DFT results

We ran r²SCAN on Pb7BaSi4O16 (Pm) (remark: doubtful: the cell and its end members may not have kept one structure) and found that its Ba2SiO4–Pb2SiO4 mixing energy (Pnma endmembers as reference) is -5.060 meV/atom.